According to PBE0, cubic GeHf3O8 [P-43m] has a calculated minimum direct band gap of 6.783 eV. At the PBEsol+D3(BJ) level, monoclinic Cd6S3Se2Te [Cm] shows an electron effective mass of 0.08 mₑ. According to PBE, tetragonal HfO4Ti [I-4m2] (+1% [001] uniaxial strain) has a mean atomic volume of 13.0 Å³/atom. According to PBEsol, cubic CuS [Fm-3m] has a density of states within about 0.2 eV of the Fermi energy of 0.500 states/eV per atom and a mean carrier speed at the Fermi energy of 7.883 10⁵ m/s.